First-principles data

Zr2Ti2VC5 (R-3m), P atom occupying a C lattice site (next to 3 Ti and 3 Zr), 1 in 20 / SOGGA / density of states within about 0.4 eV of the Fermi energy 0.272 states/eV per atom
RuPb8 (P-62m) / r2SCAN+SOC / cell volume per atom 28.7 A^3/atom
RuWO5 (Pmma), neutral O vacancy (next to 2 Ru), 28-atom cell, from the pure elements / revTPSS (remark: doubtful: it includes the strain energy of another functional's geometry) / defect formation energy 3.40 eV
YB (100) (Cmcm), 3.5 Å film / GGA-PBEsol / γ_surf 1.70 J/m^2
In2GaBP4 (Pmm2) / AM05 (remark: doubtful: it includes the strain energy of another functional's geometry) / E_f -0.10 eV/atom
BaCuP2O7 (P-1), Lu atom occupying a Ba lattice site, 1 in 4 / r²SCAN / ⟨d_NN⟩ (dopant site, 10-fold coordination) 2.691 Å / per-atom volume change ΔV/V_0 0.259 %
RhPt2Al3 (110) (P4/mmm), 10.3 Å film / v2-sregTM / density of states within about 0.2 eV of the Fermi energy 0.312 states/eV per atom
pentatitanium trisilicide (P6_3/mcm), Cu atom occupying a Si lattice site, 8.33% Cu / r²SCAN / density of states within about 0.4 eV of the Fermi energy 0.677 states/eV per atom
LaIrSiP (P4/nmm), Cu atom occupying an Ir lattice site, 1 in 8 / r²SCAN / substitutional energy 2.01 eV
MnZrS3 (P2_1/m) / HLE17 / net spin moment 1.00 μB per atom
Ag6Zn6Sn (C2/m), Mg atom occupying a Zn lattice site (site 1 of 2), 1 in 12 / r2SCAN+SOC (remark: doubtful: it includes the strain energy of another functional's geometry) / substitutional energy -0.09 eV
Cu3AgCd2Ge2Se4Te4 (P1) / HSE06 / ρ_calc 5.786 g/cm³ / mean NN distance 2.508 Å / lattice parameter a 7.227 Å / lattice constant b 7.299 Å / length of lattice vector c 8.551 Å / Ag–neighbour distance averaged over the 4 closest atoms 2.686 Å